Task: estimate the LDA result for a (112̄0)-cut slab of tantalum nitride (thickness ~7 Å, Nb replacing the outermost Ta atoms).
Answer: work function 4.28 eV

Q: What does PBE give for CsCl-type CoGa(110) (t_film = 16.3 Å)?
A: The work function is 4.81 eV.

Q: What does PBEsol give for Te substituting for I (next to 3 Ni) in a sheet of FeNiI4 (6.25% Te)?
A: The work function is 4.86 eV.

Experimentally, the (111) surface of Mo (Im-3m) has a work function of 4.36 eV (bcc, single crystal, (111) face).
Q: What does LDA give for molybdenum(111) (t_film = 4.6 Å)?
A: The work function is 3.56 eV.

Q: What does PBE give for a (001) film of HfZrO4 (about 7 Å thick ({100} on the underlying tetragonal axes), with S for the outermost O)?
A: The work function is 4.27 eV.

Q: What does PBEsol give for the (11-20) surface of LaCu2 in P6/mmm (10.7 Å film)?
A: The work function is 3.45 eV.

Q: What does r²SCAN give for NiPdSi(101̄0) in P6̄2m, #189 (t_film = 5.3 Å)?
A: The work function is 4.70 eV.

Task: estimate the PBEsol result for the (111) surface of L12 PtNi3 in Pm-3m (10.6 Å film).
Answer: work function 5.30 eV

Q: What does PBEsol give for VRuO₄(010) in Cmmm, #65 (t_film = 13.1 Å)?
A: The work function is 6.39 eV.

Q: What does r²SCAN give for WTa₂Si₆(001) in C222, #21 (t_film = 6.5 Å)?
A: The work function is 4.03 eV.

Q: What does revPBE give for the (010) surface of ZrNb2 in Fmmm (4.9 Å film)?
A: The work function is 3.80 eV.

Task: estimate the PW91 result for a (11-20) film of Sb (about 9 Å thick, with Bi for the outermost Sb).
Answer: work function 3.91 eV

Q: What does r2SCAN+rVV10 give for a sheet of NbMoSe4 in Cm (1 layer)?
A: The work function is 5.66 eV.

Task: estimate the PBE result for Nb₂TaC₃(001) in Immm, #71 (t_film = 9.5 Å).
Answer: work function 3.78 eV

Q: What does PBE give for D019 Co₃Mo(0001) (t_film = 4.1 Å)?
A: The work function is 4.95 eV.

Q: What does PBEsol give for PtIrSi₂(100) in Pmn2₁, #31 (t_film = 3.5 Å)?
A: The work function is 4.70 eV.